Computed values

| crystal | symmetry | functional | volume [Å³/atom] |
|---|---|---|---|
| ordered SrSb0.5As2.5 | No. 8 | GGA-PBEsol | 26 |